According to HSE06, tetragonal Sr₄BiP₂ (space group I4̄2d, no. 122) has a bulk elastic modulus of 33 GPa. At the PBEsol level, tetragonal FeRh₂Ge (space group I4/mmm, no. 139) shows a bulk elastic modulus of 227 GPa. At the PBEsol level, tetragonal RuCu₄Ni₄ (space group I4/mmm, no. 139) shows a bulk elastic modulus of 207 GPa. According to PBEsol, monoclinic MgSc₅N₆ (space group C2/m, no. 12) has a bulk elastic modulus of 197 GPa. At the PET-OMAD-S (machine-learned potential) level, orthorhombic ordered Sn₀.₆Si₀.₃Ge₀.₁ (space group Imm2, no. 44) shows a bulk elastic modulus of 52 GPa. According to MACE-MPA-0 (machine-learned potential), rhombohedral Fe₆Co (space group R3̄, no. 148) has a bulk elastic modulus of 212 GPa. At the PBEsol level, γ-molybdenum monocarbide (space group P6̄m2, no. 187) shows a bulk elastic modulus of 374 GPa. According to MACE-MPA-0 (machine-learned potential), cubic ordered In₀.₂₅Ga₀.₇₅Se (space group Pm3̄m, no. 221) has a bulk elastic modulus of 54 GPa.